gallium(III) arsenide (space group F-43m), As vacancy at the Ga-core 30° Shockley partial, Burgers vector 1/6⟨112⟩, line along ⟨110⟩, glide plane (111), core structure: glide set, with its core atoms paired along the line, one defect per 16.0 Å of line
functional: dielectric-dependent r2SCAN hybrid on r2SCAN geometries
remark: the same calculation in r2SCAN missed its lab check in Si; includes the potential of a charged line, which depends on the cell
binding energy to the dislocation (positive if they attract, charge +1): 1.15 eV